| compound | symmetry | case | method | remark | result |
|---|---|---|---|---|---|
| rhombohedral LaAlO3 | R-3c | vanadium (V, which isn't a vacancy) on Al's site, charge +2 | r2SCAN | such values missed their lab check, which had only other elements | initial-state La 3d BE shift vs. the perfect crystal (avg. of 8 atoms, 3.4 Å from defect center) 0.24 eV; initial-state Al 2p BE shift vs. the perfect crystal (avg. of 2 atoms, 3.8 Å from defect center) 0.30 eV |
| hexagonal La2O3 | P-3m1 | Y on La's site next to interstitial H, charge -1 | r2SCAN | such values missed their lab check, which had only other elements | initial-state La 3d core-level binding energy shift relative to the pristine crystal for an atom 2.2 Å from the defect center -0.01 eV; initial-state La 3d core-level binding energy shift relative to the pristine crystal for an atom 2.3 Å from the defect center 0.02 eV; initial-state La 3d core-level binding energy shift relative to the pristine crystal for an atom 2.4 Å from the defect center -0.02 eV; initial-state La 3d BE shift vs. the perfect crystal (avg. of 2 atoms, 4.6 Å from defect center) -0.20 eV; initial-state La 3d BE shift vs. the perfect crystal (avg. of 2 atoms, 5.4 Å from defect center) -0.20 eV; initial-state La 3d core-level binding energy shift relative to the pristine crystal for an atom 6.1 Å from the defect center -0.24 eV |